Calculations on an O atom (neighbours Ga at 1.84 Å (which has 4 O), Zn at 1.89 Å (3 O), In at 2.09 Å (4 O); 2.82 Å from the defect) at an O vacancy (charge +2; the missing O was bonded to 1 In, 1 Ga and 1 Zn; nearest metals In at 2.3 Å, Zn at 2.4 Å, Ga at 2.7 Å, Zn at 2.9 Å and Zn at 3.5 Å) in a-InGaZnO4 at a low density of 4.75 g/cm³ (broadening width 1 eV, energies corrected to reproduce the experimental peak in ZnO) with r²SCAN with half a core hole (remark: such values missed their lab check; a learned potential made the glass; includes a lasting rearrangement of the glass) yield an O K-edge XANES onset energy at σ = 0.25 Mb of 532.08 eV, a center of mass of the O K-edge XAS spectrum between 528 and 548 eV of 538.93 eV, an energy position of peak 1 of 5 in the O K-edge X-ray absorption near-edge structure of 533.6 eV, a position of the 2nd of 5 oxygen K-edge absorption peaks of 535.6 eV, an O K-edge absorption peak energy (3rd of 5 peaks) of 537.2 eV and a X-ray absorption peak energy E_p (O K edge, 4th of 5 peaks) of 540.9 eV.